Simulation summary

monoclinic hafnium oxide, oxygen vacancy (VO), O site with 4 Hf ligands, mean bond length 2.20 Å, net spin moment 1 μB when the charge is -1 and 2 μB when it is -2 | HISS + one-dimensional multiphonon theory with HSE06 coupling (remark: the spin is unsure; such values missed their lab check badly, and real capture can be far faster) | electron trapping cross-section at 300 K, direct multiphonon mechanism, trap charge -1 before capture 1.2e-17 cm²
silicon-I, chromium interstitial (Cr_{i}), net spin moment: 5 μB for charge +1, 4 μB for charge 0 | HSE06 + one-dimensional multiphonon theory (remark: one charge would lose its carrier to a band; depends on the cell's size; near or past the s-wave limit, so it only shows fast capture; such values missed their lab check badly, and real capture can be far faster) | electron trapping cross-section at 300 K, direct multiphonon mechanism, trap charge +1 before capture 4.8e-14 cm² | electron trapping cross-section at 150 K, direct multiphonon mechanism, trap charge +1 before capture 1.1e-13 cm² | electron trapping cross-section at 450 K, direct multiphonon mechanism, trap charge +1 before capture 2.9e-14 cm² | electron capture coefficient Cn at 300 K by direct multiphonon capture, initial charge state +1 1e-06 cm³/s | activation energy of the electron capture cross-section near 300 K, charge state +1 -0.03 eV
zincblende GeSi, cobalt interstitial (Co_{i}), ordered alloy, total magnetic moment 2 μB for q = +1 and 3 μB for q = 0 | HSE06 + one-dimensional multiphonon theory (remark: other routes probably dominate; such values missed their lab check badly, and real capture can be far faster) | electron trapping cross-section at 300 K, direct multiphonon mechanism, trap charge +1 before capture 9.2e-15 cm² | electron trapping cross-section at 150 K, direct multiphonon mechanism, trap charge +1 before capture 1.2e-14 cm² | electron trapping cross-section at 450 K, direct multiphonon mechanism, trap charge +1 before capture 9.2e-15 cm² | electron capture coefficient Cn at 300 K by direct multiphonon capture, initial charge state +1 1.9e-07 cm³/s | activation energy of the electron capture cross-section near 300 K, charge state +1 0.00 eV
β-gallium oxide in C2/m, vacancy-vacancy pair (VO–VO), O sites with 3 Ga ligands, mean bond length 1.91 Å, and 3 Ga ligands, mean bond length 1.87 Å, net spin moment 1 μB when the charge is +3 and 0 μB when it is +2, metastable geometry at charge +3 | HISS + one-dimensional multiphonon theory with HSE06 coupling (remark: one charge is never the lowest (negative U); the pair isn't bound at some charges; the host also self-traps holes; the repulsion is overstated; such values missed their lab check badly, and real capture can be far faster) | σp(T = 300 K) for direct multiphonon capture of a hole at a defect of charge +2 4.5e-24 cm²
4H-silicon carbide, native silicon interstitial (Si_{i}), net spin moment: 1 μB for charge -1, 0 μB for charge -2 | r2SCAN + one-dimensional multiphonon theory with HSE06 coupling (remark: one charge is never the lowest (negative U); the carrier changes its orbital on the way; such values missed their lab check badly, and real capture can be far faster) | electron trapping cross-section at 300 K, direct multiphonon mechanism, trap charge -1 before capture 6.5e-18 cm²
monoclinic InGaZnO4 (IGZO) in P2/m, nitrogen interstitial (N_{i}), cation-ordered structure, total magnetic moment 1 μB for q = +2 and 2 μB for q = +1, metastable configuration at q = +2 | HSE06 + one-dimensional multiphonon theory (remark: one charge is never the lowest (negative U); from an extrapolated curve; other routes probably dominate; such values missed their lab check badly, and real capture can be far faster) | σp(T = 300 K) for direct multiphonon capture of a hole at a defect of charge +1 1.2e-22 cm² | σp(T = 450 K) for direct multiphonon capture of a hole at a defect of charge +1 1.5e-21 cm² | nonradiative hole capture coefficient at 300 K, direct multiphonon emission, for a centre initially in charge state +1 9.7e-16 cm³/s | activation energy of the hole capture cross section near 300 K for charge state +1 0.18 eV
α-quartz silica, substitutional magnesium on the silicon site (MgSi), net spin moment: 0 μB for charge 0, 1 μB for charge -1 | HSE06 + one-dimensional multiphonon theory (remark: it has rearranged away from the named sites; a lower electronic state was found; one vibration describes it poorly; near or past the s-wave limit, so it only shows fast capture; such values missed their lab check badly, and real capture can be far faster) | σp(T = 300 K) for direct multiphonon capture of a hole at a defect of charge -1 1.1e-13 cm² | σp(T = 150 K) for direct multiphonon capture of a hole at a defect of charge -1 1.6e-13 cm² | σp(T = 450 K) for direct multiphonon capture of a hole at a defect of charge -1 1.1e-13 cm² | nonradiative hole capture coefficient at 300 K, direct multiphonon emission, for a centre initially in charge state -1 6.5e-07 cm³/s | activation energy of the hole capture cross section near 300 K for charge state -1 -0.01 eV
β-silicon nitride, substitutional antimony on the nitrogen site (SbN), 3-fold Si-coordinated N site, mean distance 1.74 Å, total magnetic moment 0 μB for q = +2 and 1 μB for q = +1, metastable configuration for q = +2 | r2SCAN + one-dimensional multiphonon theory with HSE06 coupling (remark: it has rearranged away from the named sites; one charge is never the lowest (negative U); from an extrapolated curve; other routes probably dominate; such values missed their lab check badly, and real capture can be far faster) | electron trapping cross-section at 300 K, direct multiphonon mechanism, trap charge +2 before capture 2.3e-23 cm²
alpha-gallium nitride, antisite gallium on the nitrogen sublattice (GaN), net spin moment: 3 μB for charge +1, 2 μB for charge 0 | r2SCAN + one-dimensional multiphonon theory with HSE06 coupling (remark: other routes probably dominate; such values missed their lab check badly, and real capture can be far faster) | σp(T = 300 K) for direct multiphonon capture of a hole at a defect of charge 0 6.2e-22 cm²
alpha-Al2O3 in R-3c, interstitial C, net spin 0 μB at charge 0 and 1 μB at charge -1 | r2SCAN + one-dimensional multiphonon theory with HSE06 coupling (remark: a lower electronic state was found; depends on where the coupling is taken; such values missed their lab check badly, and real capture can be far faster) | electron trapping cross-section at 300 K, direct multiphonon mechanism, trap charge 0 before capture 3.4e-18 cm²
diamond-cubic germanium in Fd-3m, lattice vacancy (VGe), net spin moment: 2 μB for charge -2, 1 μB for charge -3 | r2SCAN + one-dimensional multiphonon theory with HSE06 coupling (remark: the spin is unsure; one charge would lose its carrier to a band; the carrier changes its orbital on the way; depends on the cell's size; other routes probably dominate; such values missed their lab check badly, and real capture can be far faster) | electron trapping cross-section at 300 K, direct multiphonon mechanism, trap charge -2 before capture 1.1e-19 cm²
tetragonal HfSiO4 (hafnium silicate) in I41/amd, substitutional phosphorus on the silicon site (PSi), net spin moment: 1 μB for charge 0, 0 μB for charge -1 | HISS + one-dimensional multiphonon theory with HSE06 coupling (remark: one charge is never the lowest (negative U); it has rearranged away from the named sites; one vibration describes it poorly; other routes probably dominate; depends on where the coupling is taken; such values missed their lab check badly, and real capture can be far faster) | σp(T = 300 K) for direct multiphonon capture of a hole at a defect of charge -1 1.4e-23 cm²